1. Rb6SeBr2Cl2 (C2/m): r²SCAN+rVV10 ΔH_f -1.83 eV atom⁻¹
2. Sc2FePt3Si4 (P-4m2): r2SCAN ΔH_f -0.91 eV atom⁻¹
3. BiNb6S8 (P-3): r2SCAN ΔH_f -1.13 eV atom⁻¹
4. VSb3Se8 (R-3m): r²SCAN+rVV10 ΔH_f -0.39 eV atom⁻¹
5. Ag3MnO4 (C2/c): r²SCAN+U ΔH_f -0.71 eV atom⁻¹
6. C5H3BrN2S (P21/c): r²SCAN+rVV10 ΔH_f 0.10 eV atom⁻¹
7. Cu4O(PO4)2 (P-1): r2SCAN ΔH_f -1.54 eV atom⁻¹
8. La2RuCu3 (Cm): r2SCAN ΔH_f -0.13 eV atom⁻¹
9. TlNpMoO6 (P-31c): r²SCAN+U ΔH_f -2.16 eV atom⁻¹
10. CaIr2Si2 (P4/nmm): r2SCAN ΔH_f -0.97 eV atom⁻¹
11. Cs2KAl3F12 (R-3m): r2SCAN ΔH_f -3.67 eV atom⁻¹
12. CaUMo4O16 (P2/c): r2SCAN ΔH_f -2.49 eV atom⁻¹
13. SrRu2BP (I4mm): r2SCAN ΔH_f -0.73 eV atom⁻¹
14. Fe3Pd2 (P4/mmm): r2SCAN ΔH_f -0.09 eV atom⁻¹
15. Ba2SrAg (Cmcm): r2SCAN ΔH_f -0.13 eV atom⁻¹
16. BaSr2ThSe7 (Imm2): r²SCAN+rVV10 ΔH_f -1.86 eV atom⁻¹
17. NaLiCr2N4 (I-4): r2SCAN ΔH_f -0.52 eV atom⁻¹
18. AcPdSb (P63/mmc): r²SCAN+rVV10 ΔH_f -1.25 eV atom⁻¹
19. K2NaH2Cl (P4/mmm): r2SCAN ΔH_f -0.88 eV atom⁻¹
20. Dy4N2Te3 (P21/c): r²SCAN+rVV10 ΔH_f -1.85 eV atom⁻¹
21. TlInP2Se6 (P-1): r²SCAN+rVV10 ΔH_f -0.37 eV atom⁻¹
22. LaMg4Cu (P-62m): r2SCAN ΔH_f -0.13 eV atom⁻¹
23. CrTiO3 (P1): r²SCAN+U ΔH_f -2.75 eV atom⁻¹
24. BaIrZn2Ga (P4/mmm): r2SCAN ΔH_f -0.52 eV atom⁻¹